DFT results

Task: estimate the r2SCAN+rVV10 shifted to the HSE06 gap result for Fr2YbI4 (I4/mmm).
Answer: long-wavelength refractive index 1.76, electronic dielectric constant 3.12, refractive index at 589 nm 1.81, long-wavelength Δn 0.013, birefringence at 589 nm 0.023 and νd 22